crystal; symmetry; case; theory; remark; result
monoclinic Nb6C5; C2/m; -; r2SCAN meta-GGA; -; electronic density of states near the Fermi level (within about 0.4 eV) 0.339 states/eV per atom
Pd4La2As3Te; P-4m2, no. 115; neutral arsenic-site vacancy (5-fold site), 30-atom cell; HSE06 hybrid DFT; -; electronic density of states near the Fermi level (within about 0.4 eV) 0.386 states/eV per atom
GaCuHf4C2; P-6m2, no. 187; zinc replacing copper, 1 in 4; r2SCAN meta-GGA; -; electronic density of states near the Fermi level (within about 0.4 eV) 0.452 states/eV per atom
CuBa2N2; I4/mmm, no. 139; neutral oxygen interstitial defect, 25-atom cell; DFT (PBEsol); -; electronic density of states near the Fermi level (within about 0.4 eV) 0.562 states/eV per atom
anti-CdI2-type Ti2O; P-3m1; -; HISS; -; electronic density of states near the Fermi level (within about 0.4 eV) 0.230 states/eV per atom
Ga2PdRu; Fm-3m, no. 225; -; HSE06 hybrid DFT; -; electronic density of states near the Fermi level (within about 0.4 eV) 0.325 states/eV per atom
ZnPd9Nb2; P4/mmm, no. 123; -; HSEsol; doubtful: the average over energy may be far from the value at the Fermi level itself, and can even change the other way; electronic density of states near the Fermi level (within about 0.4 eV) 0.383 states/eV per atom
Cu2SrO3; Pmmn, no. 59; hydrogen replacing oxygen (6-fold site), 1 in 24; HSE06 hybrid DFT; -; electronic density of states near the Fermi level (within about 0.4 eV) 0.251 states/eV per atom
Pt4S6SeTe; P3m1, no. 156; neutral platinum-site vacancy (site 4 of 4), 36-atom cell; BEEF-vdW; -; electronic density of states near the Fermi level (within about 0.4 eV) 0.314 states/eV per atom
Y2Rh3Sn5; P21; Al substituting for Sn (site 5 of 5), 1 in 20; r²SCAN+D3(BJ); -; electronic density of states near the Fermi level (within about 0.4 eV) 0.418 states/eV per atom
InPd6Sb; P-6m2, no. 187; -; HSE06 hybrid DFT; -; electronic density of states near the Fermi level (within about 0.4 eV) 0.299 states/eV per atom
Tl3Nd; Pm-3m, no. 221; -; BEEF-vdW; -; "electronic density of states near the Fermi level (within about 0.4 eV) 1.533 states/eV per atom; largest single-site spin moment (m_max) 3.259 μ_B"